formula; symmetry; functional; result
K2NaScI6; R3; r2SCAN+rVV10; "Bader partial charge averaged over K sites 0.85 e; Bader partial charge averaged over Na sites 0.86 e; Bader partial charge averaged over Sc sites 1.83 e; Bader partial charge averaged over I sites -0.73 e"
Li₃NaSi₆; Pnma; hybrid DFT (HSE06); calculated band gap 0.47 eV